[r²SCAN+rVV10] α-cristobalite SiO2(101) with 4.9 single silanols per nm², reaction O-SiHCl2* + OH → O-SiCl2(OH)* + H (ligand's substitution by a radical; following O-H* + SiHCl3 → O-SiHCl2* + HCl; the grafted Si is bonded to one O of the surface), 1.63 nm² cell: vacuum-aligned highest occupied eigenvalue of the initial slab = -8.08 eV, lowest unoccupied eigenvalue of the slab prior to the step (E_vac = 0) = -1.37 eV, highest occupied orbital energy E_HOMO of the reacted slab (vacuum level at zero, any gaseous product desorbed) = -8.36 eV, lowest unoccupied energy level of the product slab with respect to vacuum, without any gaseous by-product = -1.69 eV